Simulation summary

BLYP gives the (100) face of ZrMoSi (space group Pnma, No. 62) (d<sub>slab</sub> = 13.9 Å) a work function Φ of 2.20 eV.

DFT-PBEsol predicts that a neutral As vacancy (site 1 of 5) in B6As5Sb (space group Pm) (48-atom cell) has a theoretical largest eigenvalue gap in the neighborhood of the Fermi level of 0.344 eV and a theoretical HOMO-LUMO energy gap ΔE<sub>HL</sub> of 0.000 eV.

DFT (LDA) gives the (11-20) face of Ag<sub>2</sub>PdSn (space group P-6m2, No. 187) (d<sub>slab</sub> = 9.0 Å) (remark: doubtful: it includes the strain energy of another functional's geometry) a surface energy of 0.80 J m⁻².

HISS predicts that Bi<sub>2</sub>SO<sub>6</sub> (space group C2/c, No. 15) has a theoretical minimum direct band gap of 5.103 eV and a m<sub>h</sub>* (harmonic average over directions) of 1.315 mₑ.

rev-vdW-DF2 predicts that Mo<sub>4</sub>S<sub>6</sub>TeSe (space group P1, No. 1) has an atomic volume of 19.2 Å3/atom.

HISS gives Hf<sub>4</sub>MnRh<sub>3</sub> (space group P4/mmm, No. 123) a near-Fermi-level density of states (DOS, window half-width ≈ 0.2 eV) of 0.481 states/eV per atom.

PET-OMat-S (machine-learned potential) predicts that Mg<sub>2</sub>NiGa<sub>3</sub> (space group Cmcm, No. 63) has a lowest Γ-point phonon frequency excluding acoustic modes (imaginary reported as negative) of 33.40 cm^-1.

DFT (r2SCAN) gives the (110) face of AuCu<sub>4</sub> (space group I4/mmm, No. 139) (d<sub>slab</sub> = 5.8 Å) a work function Φ of 4.84 eV.

DFT (r2SCAN) gives the (10-10) face of ScTiIr (space group P-62m, No. 189) (d<sub>slab</sub> = 3.8 Å) an avg. NN distance r<sub>NN</sub> of 2.485 angstrom, an extent of the slab's atomic coordinates along the surface normal of 3.334 angstrom and a minimum distance between any two atoms of 2.336 angstrom.

rVV10 gives a 2D slab of InGaSe<sub>3</sub> (space group P2<sub>1</sub>/m, No. 11) (2-layer stack) a m<sub>h</sub>* (harmonic average over directions) of 0.412 mₑ.

DFT-PBEsol predicts that O<sub>i</sub><sup>0</sup> in Ta<sub>8</sub>Zn (space group I4/mmm, No. 139) (supercell of 27 atoms) has a near-Fermi-level density of states (DOS, window half-width ≈ 0.4 eV) of 0.838 states/eV per atom.

r2SCAN+SOC predicts that Al<sub>Si</sub> in LaV<sub>2</sub>Si<sub>2</sub>C (space group P4/mmm, No. 123) (site fraction 1/8) has a near-Fermi-level density of states (DOS, window half-width ≈ 0.4 eV) of 0.595 states/eV per atom.

SCAN+rVV10 gives v<sub>Ga</sub><sup>0</sup> in PtGaGe (space group F-43m, No. 216) (relative to the pure elements, supercell of 24 atoms) (remark: doubtful: it includes the strain energy of another functional's geometry) an E<sub>f</sub> of 2.04 eV.

DFT (LDA) predicts that v<sub>Al</sub><sup>0</sup> in Sc<sub>3</sub>AlN<sub>2</sub> (space group P6<sub>3</sub>/mmc, No. 194) (supercell of 48 atoms) has a near-Fermi-level density of states (DOS, window half-width ≈ 0.4 eV) of 0.403 states/eV per atom.

hybrid DFT (HSE06) predicts that Ba4Cu4TeSSe4 (space group P-1) has an average distance from Te to its 2 nearest neighbors of 2.658 angstrom.

hybrid DFT (HSE06) predicts that the (010) surface of In2Ga2STe5 (space group Cm) (6.2 Å film) (remark: doubtful: the cells may differ in a second way, such as a distortion that only some of them made, so their differences needn't come from the stated change) has a surface energy of 0.28 J m⁻².

DFT (r2SCAN) predicts that WCo<sub>2</sub> (space group Fd-3m, No. 227) has an atomic volume of 12.3 Å3/atom.

DFT-PBEsol predicts that a (11-20) surface slab of NaAcTe<sub>2</sub> (t<sub>film</sub> ≈ 9 Å, surface ∥ parent {110}_cubic, outermost Ac → Sb) has an avg. NN distance r<sub>NN</sub> of 3.012 angstrom, a thickness between the outermost atoms of 7.151 angstrom and a distance from a substituted site to the nearest host atom in the film of 2.875 angstrom.

DFT (r2SCAN) gives the (010) surface of Sr4RhAg (space group C2/c) (14.4 Å film) a work function Φ of 2.63 eV.

HSE12s predicts that Nb substituting for Zr (3-fold site) in Zr3GeN2 (space group P63/mmc) (1 in 18) has a near-Fermi-level density of states (DOS, window half-width ≈ 0.4 eV) of 0.292 states/eV per atom.

hybrid DFT (HSE06) predicts that v<sub>S</sub><sup>0</sup> in Sc<sub>2</sub>InS<sub>4</sub> (space group I4<sub>1</sub>/amd, No. 141) (supercell of 28 atoms) has a near-Fermi-level density of states (DOS, window half-width ≈ 0.4 eV) of 0.152 states/eV per atom.

PBEsol+DMFT predicts that the (101) face of Pt<sub>4</sub>NiAg (space group P4/mmm, No. 123) (d<sub>slab</sub> = 10.7 Å) has a theoretical band gap of 0.00 eV.

DFT-PBEsol gives TaNbSn (space group I4mm, No. 107) a ΔE<sub>f</sub> of -0.13 eV/atom.

hybrid DFT (HSE06) gives the (11-20) face of Co<sub>3</sub>Ni<sub>2</sub>Ag (space group P-6m2, No. 187) (d<sub>slab</sub> = 7.6 Å) (remark: doubtful: the cells may be in different spin or electronic states, so their differences needn't come from the stated change) a near-Fermi-level density of states (DOS, window half-width ≈ 0.2 eV) of 0.196 states/eV per atom, a spin polarization near the Fermi level of 24.04 % and a maximum site-projected spin moment of 2.098 Bohr magnetons.

PBEsol+SOC predicts that Fe substituting for Ru in BaRuO3 (space group P63mc) (25% Fe) (remark: doubtful: the cells may be in different spin or electronic states, so their differences needn't come from the stated change) has a near-Fermi-level density of states (DOS, window half-width ≈ 0.4 eV) of 0.510 states/eV per atom.

revTPSS gives Sn<sub>3</sub>GeC<sub>4</sub> (space group P-43m, No. 215) an atomic volume of 15.1 Å3/atom.

PBEsol+D3(BJ) predicts that the (110) face of AuAl (space group I4/mcm, No. 140) (d<sub>slab</sub> = 12.3 Å) (remark: doubtful) has a near-Fermi-level density of states (DOS, window half-width ≈ 0.2 eV) of 0.324 states/eV per atom.

DFT (r2SCAN) gives K substituting for Ba in Ba2CuN2 (space group I4/mmm) (1 in 10) a near-Fermi-level density of states (DOS, window half-width ≈ 0.4 eV) of 0.614 states/eV per atom.

hybrid DFT (HSE06) gives Fr<sub>2</sub>Na<sub>3</sub>LiP<sub>2</sub> (space group Pm, No. 6) a theoretical band gap of 0.73 eV.

PET-OMat-S (machine-learned potential) gives PdAuBi<sub>4</sub> (space group P2<sub>1</sub>/c, No. 14) a lowest Γ-point phonon frequency excluding acoustic modes (imaginary reported as negative) of 25.59 cm^-1.

hybrid DFT (HSE06) predicts that Cd<sub>Li</sub> (site 2 of 2) in antifluorite Li<sub>6</sub>CoO<sub>4</sub> (site fraction 1/24) has an a-axis lattice constant of 6.579 angstrom, a c lattice constant of 4.676 angstrom, a doped-site bond distance d<sub>avg</sub>, averaged over the 4 nearest neighbours of 2.301 angstrom and a per-atom volume change ΔV/V<sub>0</sub> of 3.896 %.

DFT (r2SCAN) predicts that Mg<sub>3</sub>YRhNi<sub>7</sub> (space group R3m, No. 160) has an a-axis lattice constant of 4.829 angstrom and a c lattice constant of 24.50 angstrom.